DFT results

* Ag12 Ga3 Sn1 [P4/mmm, No. 123]: MS0 (remark: doubtful: the k-mesh, or the interpolation on it, may be too coarse) average DOS within approximately ±0.4 eV of the Fermi level 0.334 states/eV per atom
* Hf1 Nb1 Ni1 Si2 [C2/m, No. 12], Co-on-Ni substitution, 1 in 6: GAM average DOS within approximately ±0.4 eV of the Fermi level 0.526 states/eV per atom
* Bi3 Se4 [R-3m, No. 166]: r²SCAN+SOC average DOS within approximately ±0.4 eV of the Fermi level 0.327 states/eV per atom
* Ba2 Ga3 Si1 [P-6m2, No. 187], Sb-on-Si substitution, 1 in 4: hybrid DFT (HSE06) average DOS within approximately ±0.4 eV of the Fermi level 0.374 states/eV per atom
* Ag1 Cu1 In4 [Cccm, No. 66], Pd-on-Cu substitution, 1 in 6: DFT (r2SCAN) (remark: doubtful) average DOS within approximately ±0.4 eV of the Fermi level 0.343 states/eV per atom
* anti-ThCr2Si2-type La<sub>2</sub>BiO<sub>2</sub>, vanadium-on-La substitution, 1 in 10: DFT (PBEsol) average DOS within approximately ±0.4 eV of the Fermi level 0.309 states/eV per atom, degree of spin polarisation around E<sub>F</sub> 45.46 %, net magnetic moment of the simulation cell (spin only) 1.794 Bohr magnetons, maximum local spin moment 1.357 Bohr magnetons
* Al6 Sr1 Zn2 [P4/mmm, No. 123]: rev-vdW-DF2 (remark: doubtful) average DOS within approximately ±0.4 eV of the Fermi level 0.403 states/eV per atom
* B6 Mg1 Sc2 [P6/mmm, No. 191]: r²SCAN+SOC average DOS within approximately ±0.4 eV of the Fermi level 0.209 states/eV per atom
* Ba1 Ga1 Zn3 [I4mm, No. 107], neutral vacant Ba site, 25-atom cell: r²SCAN+SOC average DOS within approximately ±0.4 eV of the Fermi level 0.490 states/eV per atom
* La3Pt4 [R-3]: DFT-LDA average DOS within approximately ±0.4 eV of the Fermi level 0.501 states/eV per atom
* Au1 Cu1 In1 [Imma, No. 74]: vdW-DF-cx average DOS within approximately ±0.4 eV of the Fermi level 0.313 states/eV per atom
* B2 Co1 N2 Ni1 Y2 [P-4m2, No. 115], neutral Co self-interstitial, 32-atom cell: DFT-LDA average DOS within approximately ±0.4 eV of the Fermi level 0.365 states/eV per atom, degree of spin polarisation around E<sub>F</sub> -5.76 %, net magnetic moment of the simulation cell (spin only) 1.101 Bohr magnetons, maximum local spin moment 0.646 Bohr magnetons
* C14 NbCo<sub>2</sub> [P6<sub>3</sub>/mmc, No. 194]: r²SCAN+rVV10 average DOS within approximately ±0.4 eV of the Fermi level 1.139 states/eV per atom, degree of spin polarisation around E<sub>F</sub> -20.25 %, maximum local spin moment 1.809 Bohr magnetons
* Au1 Cu2 [P6<sub>3</sub>/mmc, No. 194]: DFT (r2SCAN) average DOS within approximately ±0.4 eV of the Fermi level 0.302 states/eV per atom
* Hf1 S2 Sn1 [R-3m, No. 166]: hybrid DFT (HSE06) average DOS within approximately ±0.4 eV of the Fermi level 0.387 states/eV per atom
* Ba2 Bi1 O6 Sn1 [Fm-3m, No. 225]: TM average DOS within approximately ±0.4 eV of the Fermi level 0.105 states/eV per atom